{"compound": "ThAsTe", "space_group": "P21/c", "method": "DFT-PBE", "E_form [eV per atom]": -1.17}
{"compound": "ErFe2B2", "space_group": "I4/mmm", "method": "DFT-PBE", "E_form [eV per atom]": -0.46}
{"compound": "V2H(PO4)", "space_group": "I41/amd", "method": "r2SCAN+rVV10", "E_form [eV per atom]": -2.02}
{"compound": "palmierite-type Ba3Nb2O8", "space_group": "R-3m", "method": "hybrid DFT (HSE06)", "E_form [eV per atom]": -3.00}
{"compound": "BaP2N4", "space_group": "Imm2", "method": "DFT-PBE", "E_form [eV per atom]": -0.79}
{"compound": "K2MgFeF6", "space_group": "P4/mmm", "method": "r2SCAN+U", "E_form [eV per atom]": -3.19}
{"compound": "PtSnI6", "space_group": "R3", "method": "DFT-PBE", "E_form [eV per atom]": -0.28}
{"compound": "Rb2MgSb4O12", "space_group": "C2/m", "method": "r2SCAN+rVV10", "E_form [eV per atom]": -1.86}
{"compound": "bismuth manganese trioxide", "space_group": "Cc", "method": "r2SCAN+U+rVV10", "E_form [eV per atom]": -1.70}
{"compound": "Al3O3N", "space_group": "Imm2", "method": "r2SCAN+D4", "E_form [eV per atom]": -2.80}
{"compound": "RbAlSiO4", "space_group": "Pna21", "method": "DFT (r2SCAN)", "E_form [eV per atom]": -3.02}
{"compound": "Ca2Pd4GeSb", "space_group": "Pmn21", "method": "DFT-PBEsol", "E_form [eV per atom]": -0.79}
{"compound": "vanadyl difluoride", "space_group": "I41", "method": "r2SCAN+U", "E_form [eV per atom]": -2.86}
{"compound": "dihafnium selenide", "space_group": "P63/mmc", "method": "DFT (r2SCAN)", "E_form [eV per atom]": -0.93}
{"compound": "Sc4Be3Ge4", "space_group": "Pmm2", "method": "DFT (r2SCAN)", "E_form [eV per atom]": -0.64}
{"compound": "Mg3Be2Te5", "space_group": "P21", "method": "r2SCAN+rVV10", "E_form [eV per atom]": -0.77}
{"compound": "Re2O5F", "space_group": "Cmmm", "method": "DFT (r2SCAN)", "E_form [eV per atom]": -1.86}
{"compound": "inverse spinel dicobalt titanate", "space_group": "Imma", "method": "r2SCAN+U+rVV10", "E_form [eV per atom]": -2.13, "measured": "Co2TiO4 (Fd-3m): formation enthalpy = -1447 kJ/mol (298 K)"}
{"compound": "Rb2HgCoF6", "space_group": "Fm-3m", "method": "r2SCAN+U", "E_form [eV per atom]": -2.44}
{"compound": "trilithium tantalate", "space_group": "P2/c", "method": "DFT (r2SCAN)", "E_form [eV per atom]": -2.71}
{"compound": "VCoGa8", "space_group": "P4/nmm", "method": "DFT (r2SCAN)", "E_form [eV per atom]": -0.14}
{"compound": "Sr2FeTaO6", "space_group": "P21/c", "method": "r2SCAN+U", "E_form [eV per atom]": -3.02}
{"compound": "CaAu", "space_group": "Pm-3m", "method": "DFT (r2SCAN)", "E_form [eV per atom]": -0.81}
{"compound": "Bi5Cu4S10", "space_group": "C2/m", "method": "DFT-PBE", "E_form [eV per atom]": -0.29}